{"compound": "Tb3Si2S8I", "space_group": "C2/c, No. 15", "method": "the study of doping limits (r2SCAN+rVV10, against HSE06's band edges)", "E_CBM − E_pin for n-type doping [eV]": 0.91}
{"compound": "Ge2Sb2S5", "space_group": "P-3m1, No. 164", "method": "r2SCAN+rVV10", "atomic volume [A^3/atom]": 22.2}
{"compound": "AlGePo", "space_group": "R-3m", "method": "r2SCAN+rVV10", "atomic volume [A^3/atom]": 29.6}
{"compound": "wolframite-type MoMgO4", "system": "Ga_i", "method": "r2SCAN, against HSE06's band edges", "depth of the defect's deepest level from the nearer band edge [eV]": 1.14}
{"compound": "Nb31CaN32", "space_group": "Pm-3m, No. 221", "method": "r²SCAN", "enthalpy of formation [eV per atom]": -1.13}
{"compound": "V16PdBi15O64", "space_group": "Imm2, No. 44", "method": "r²SCAN", "enthalpy of formation [eV per atom]": -2.06}
{"compound": "InHf3N", "space_group": "Cmcm, No. 63", "system": "(0 0 1) surface", "method": "r²SCAN", "surface energy [J/m²]": 1.87}
{"compound": "ordered inverse spinel TiZn2O4", "method": "r2SCAN+rVV10", "shear elastic modulus [GPa]": 65, "elastic modulus (E) [GPa]": 174}